Computed values

Crystal  Space group  Case  Method  Remark  Result
wurtzite beryllia  P63mc, No. 186  nitrogen-on-oxygen substitution, neutral, 1 unpaired electron, averaged over directions  HSE06 (partly with r²SCAN force constants) + T-matrix and Boltzmann transport  the same calculation in r2SCAN missed its lab check; leaves out scattering by the defect's spin or reorientation  defect concentration giving ΔκL/κL,0 = −10% at room temperature 1.2e+19 cm^-3; defect concentration giving ΔκL/κL,0 = −50% at room temperature 1.5e+20 cm^-3
Pca2₁ Hf0.5Zr0.5O2 with Y on 6.25% and Ta on 6.25% of the cation sites  -  stress-free, one quasi-random Hf14Zr14Y2Ta2O64 cell  PBEsol  -  orientationally averaged static dielectric constant, clamped cell 24.8; clamped static relative permittivity along a (long axis) 21.8; ε22(0), electronic plus ionic, at fixed strain 27.5; κ along the polar axis c (static, fixed strain) 25.0
monoclinic HfO2  P21/c  F on O's site next to interstitial F, charge +1, spin 1/2, on the O site with 3 Hf at a mean 2.08 Å, about C1 symmetry, nucleus: O with 3 Hf at 2.07 to 2.16 Å and 1 O at 2.22 Å, 2.22 Å from the atom with the most spin  HSE06  a lower, rearranged state exists  p-orbital spin population in the atom's PAW sphere 0.188 electrons
C-type scandium(III) oxide  -  fluorine-on-oxygen substitution, in its lowest form at each charge  DD-r²SCAN  not checked against measurements  lowest of the three principal elastic dipole components, charge +1, Fermi level pinned to the VBM (positive = lattice dilation) 0.4 eV; intermediate principal component of the defect elastic dipole in charge state +1, Fermi energy at the valence-band maximum, positive for a defect that expands the host 1.6 eV; maximum eigenvalue of the elastic dipole tensor Pij for q = +1 and EF = E_VBM (positive = expansive) 1.8 eV
amorphous GaZnO_x (Ga/Zn = 5/1)  -  O atom (neighbours Ga at 1.88 Å (which has 5 O), Ga at 1.89 Å (4 O), Ga at 1.90 Å (4 O); 3.65 Å from the defect) at an O vacancy holding one H (charge +1; as H on metal; the missing O was bonded to 2 Ga and 1 Zn; nearest metals Ga at 1.9 Å, Ga at 2.0 Å, Ga at 3.2 Å, Ga at 3.3 Å and Zn at 3.5 Å)  LAK on r²SCAN geometries  such values missed their lab check; a learned potential made the glass  NQCC C_Q for ¹⁷O 4.36 MHz; asymmetry parameter of the nuclear quadrupole interaction 0.78
interstitial H at the coincidence interface of RhAl(110) with O-terminated α-quartz SiO2(0001)  -  one solute atom per 1.25 nm², matched at 10:6 surface cells, rotated by 0°, SiO2 strained by 0.9% and -1.1%  PBEsol  the same calculation in r2SCAN missed its lab check; an idealized interface, with no sites tried inside the SiO2; the partner has distorted; the conductor would break within itself first; the fracture surfaces are metastable; the bare oxygen-rich face may have a lower form  Rice-Wang change in work of separation per solute atom, solute on the RhAl fracture surface (negative if embrittling) -0.11 eV
amorphous InGaZnO4 generated with a cooling rate of 3 K/ps  -  Zn atom (bonded to 5 O; 3.26 Å from the defect) at interstitial H (charge -1; as a hydroxyl; nearest metals In at 2.5 Å, In at 2.5 Å, In at 2.7 Å, Zn at 2.8 Å and Zn at 2.8 Å)  r2SCAN  not checked against measurements; a learned potential made the glass; it may ionize in a larger cell; metals trap two of the electrons, and in HSE06 such forms are almost never as stable as charge +1; includes a lasting rearrangement of the glass; without the cell's charged background, about 0.2 eV higher per unit of positive charge; with the core hole its sign may differ  Zn 1s binding energy shift in the initial-state approximation, relative to the Zn mean in the pristine film -0.20 eV; Zn 1s binding energy shift without final-state effects, relative to the same atom in the absence of the defect -0.19 eV
bare Ir(111)  -  C atom (in CH3; bonded to 3 H, and to Ir of the surface) of reacted ZnMe2 (split into CH3Zn (on Ir) and CH3 (on Ir)), coverage 0.98 per nm²  RPBE ΔSCF on r²SCAN+rVV10 geometries  its lab check passed, but had no case like this; other products may be lower  C 1s binding energy (referenced to the Fermi level, calibrated to one measured line) 282.69 eV
pentatitanium trisilicide  P63/mcm, No. 193  sodium-on-silicon substitution  optB86b-vdW on r²SCAN geometries  not checked against measurements  dissolution energy of Na with elemental bulk Na and Si as reference states 5.55 eV
H-capped silicon (100)-(2×1) surface, one H on each atom of the dimers  -  reaction Si-H* + Hf(MeCp)2Me2 → Si-Me* + HfH(MeCp)2Me (Hf(MeCp)2Me2 = dimethylbis(methylcyclopentadienyl)hafnium), 1.18 nm² cell, gas at 10 Pa  transition-state theory on optB88-vdW//r²SCAN+rVV10  r2SCAN+rVV10 missed its lab check on sticking probabilities; crowded by its periodic images; with estimated vibrations  decadic logarithm of the rate coefficient in s⁻¹ for reaction out of the adsorbed state at 250 °C -0.4
gas-phase fragmentation [Ni(CO)2(PH3)]⁺ → [Ni(CO)(PH3)]⁺ + CO  -  -  ωB97M-V//ωB97X-D3(BJ)  not checked against measurements; unsure, as CCSD(T) disagrees; the double hybrid and the other functionals disagree  ΔE_diss(0 K) 0.88 eV
lone Zr atom on free-standing graphene with a divacancy edge-decorated by one H per rim atom (4 rim atoms)  -  -  rev-vdW-DF2 on r²SCAN+rVV10 geometries  not checked against measurements; leaving the opening costs more; a lower state that displaces an atom of the sheet isn't counted  permeation barrier across the sheet, referenced to the lowest-energy site 1.47 eV
gaseous InH2(OiPr)  -  name: dihydrido(isopropoxo)indium  ωB97M-V//ωB97X-D3(BJ)  -  indium 5p content of the orbital containing the added electron in the relaxed negative ion 57 %; indium 5s content of the orbital containing the added electron in the relaxed negative ion 19 %; hydrogen 1s content of the orbital containing the added electron in the relaxed negative ion 12 %; oxygen 2p content of the orbital containing the added electron in the relaxed negative ion 6 %; weight of the relaxed anion's excess-electron orbital outside the span of the occupied free-atom shells 5 %; RMS radius of the excess-electron orbital in the relaxed anion 2.1 angstrom
Hf0.5Zr0.5O2, o-phase, Pbca, antipolar  -  clamped to the polar phase's (001) plane at -2% biaxial strain, in its own lowest orientation, one quasi-random Hf16Zr16O64 cell  r2SCAN  not checked against measurements  shortest pseudocubic lattice parameter 4.950 angstrom; median of the three pseudocubic lattice parameters 5.161 angstrom; longest edge of the pseudocubic cell 5.255 angstrom
β-trisilicon tetranitride  -  defect pair of a silicon-on-nitrogen antisite and a missing nitrogen atom, charge -1, spin 1/2, on the N site with 3 Si at a mean 1.74 Å and the N site with 3 Si at a mean 1.74 Å, about C1 symmetry, nucleus: Si with 3 N at 1.74 to 1.78 Å and 1 Si at 2.21 Å, 4.73 Å from the atom with the most spin  PBEsol on HSE06 geometries  this charge is never the stable one  Voronoi spin population of the atom 0.100 electrons
sapphire (aluminium oxide)  -  nitrogen at an interstitial site, charge +2, spin 1/2, about C1 symmetry, nucleus: O with 4 Al at 1.87 to 1.93 Å, 2.28 Å from the atom with the most spin  DD-PBE0 on HSE06 geometries  a lower, rearranged state exists; the sign means little, as η is near 1  eQV_zz/h at the ¹⁷O nucleus -2.66 MHz
one Ta atom on a free-standing 1H-WSe2 sheet with a WSe3 vacancy complex cut from the top side, three Se neighbours of the missing W being absent  -  at the transition state for passing through  r²SCAN+rVV10  -  out-of-plane position relative to the sheet center plane 0.24 angstrom; Bader charge of Ta 1.25 e; Hirshfeld spin moment of Ta 0.08 Bohr magnetons; total spin moment M_tot 1 Bohr magnetons; distance of closest approach between Ta and Se atoms 2.54 angstrom; distance of closest approach between Ta and W atoms 2.73 angstrom
amorphous In-Ga-Zn-O (In:Ga:Zn = 1:1:2)  -  O atom (neighbours Zn at 1.90 Å (which has 4 O), Zn at 1.96 Å (4 O), In at 2.10 Å (5 O), Zn at 2.13 Å (4 O); 2.4 Å from the defect) at interstitial H (charge 0; as H on metal; nearest metals Zn at 1.7 Å, In at 2.2 Å, Zn at 2.4 Å, Zn at 2.6 Å and Zn at 3.2 Å)  LAK on r²SCAN geometries  a learned potential made the glass; the structure isn't a minimum in HSE06; this form is never the stable one in HSE06  one-third of the trace of the ¹⁷O hyperfine tensor -52.1 MHz; oxygen-17 principal hyperfine parameter A of smallest magnitude -32.3 MHz; ¹⁷O hyperfine tensor eigenvalue of second-largest magnitude -32.7 MHz; principal value of A(¹⁷O) with the largest magnitude -91.3 MHz
wurtzite gallium(III) nitride  -  fluorine at an interstitial site, charge +1, C1 symmetry, local vibrational mode: the highest of 2, mainly a stretch of N-F  PBEsol at r²SCAN's lattice  may lie within the host's longitudinal optical band  harmonic wavenumber ν̃ 748 cm⁻¹
orthorhombic antipolar Hf0.5Zr0.5O2 (space group No. 61, Pbca) containing silicon on 6.25% of its cation sites  -  stress-free, one quasi-random Hf15Zr15Si2O64 cell  LDA  not checked against measurements  shortest pseudocubic lattice parameter 4.951 angstrom; median of the three pseudocubic lattice parameters 5.010 angstrom; longest edge of the pseudocubic cell 5.154 angstrom
perovskite SrTiO3 with 1 Y and 1 Nb both substituting for Ti per 8 formula units  -  lowest arrangement found, stress-free, space group P1, pseudocubic axes a ≤ b ≤ c  LDA  not checked against measurements; omits the quantum motion that keeps real SrTiO3 non-polar; includes local shifts around the defects  average Ti polar off-centering along a 0.109 angstrom; mean Ti polar displacement along the b axis 0.074 angstrom; mean Ti polar displacement ⟨uc⟩ 0.082 angstrom
gas-phase reaction AlHBr2 → AlBr2 + H  -  -  rev-vdW-DF2//PBE0-D3(BJ)  not checked against measurements  ΔH_298K of reaction 331.3 kJ mol⁻¹
bare W(110)  -  MoCl5 adsorbed on a full inhibitor layer of (dimethylamino)trimethylsilane (bound by SiMe3(NMe2) → SiC5H14N* + ½ H2; 2.0 per nm²), 1.48 nm² cell, gas at 10 Pa  transition-state theory on optB88-vdW//r²SCAN+rVV10  not checked against measurements; the inhibitors move aside, over an unknown barrier; with estimated vibrations  log10 θ_mol,eq (fractional, non-reactive) at 400 °C 0.0
reaction IrCl(CO)2(g) + e⁻ → IrCl(CO)⁻(g) + CO⁺(g) + e⁻  -  -  B2GP-PLYP-D3(BJ)//ωB97X-D3(BJ)  not checked against measurements  0 K thermochemical limit for the reaction 13.38 eV